## zircon-type PrCrO$_{4}$
r2SCAN linear response, Monte Carlo results
antiferromagnetic ordering temperature T_N from linear-response exchange parameters: 30 K